r²SCAN+U predicts that triclinic Na6Fe3(PO4)4 (space group P-1) (remark: without LO-TO splitting) has a top zone-centre optical mode of 1118 cm⁻¹.
Boltzmann equation in PET-MAD, on a structure that the potential relaxed and DFT didn't gives rhombohedral Cs7TlBaPb7O12 (space group R3) (temperature: 300) a relative coherence contribution to the lattice thermal conductivity at 300 K (BTE, machine-learned potential) of 25.10 %, a relative weight of the four-phonon channel in the scattering of phonons that carry heat, from MLIP-based Boltzmann transport at 300 K of 8.0 %, a MLIP-BTE mean free path Λ_50 at 50% thermal conductivity accumulation at 300 K of 25.7 nm, an aa component of the lattice thermal conductivity tensor at 300 K (phonon Boltzmann equation, ML interatomic potential) of 0.81 W m-1 K-1, a lattice thermal conductivity along the b axis at 300 K from the Boltzmann transport equation with a machine-learning potential of 0.81 W m-1 K-1 and a lattice contribution to the c-axis thermal conductivity at 300 K from Boltzmann transport theory with a machine learning potential (MLP) of 0.79 W m-1 K-1.
r²SCAN gives an orthorhombic SrNiH3(1 3 0) slab (space group Cmcm) a γ_surf of 0.7 J m-2.
LDA gives B1 indium monophosphide a spin-fluctuation repulsion parameter μₛ of 0.13.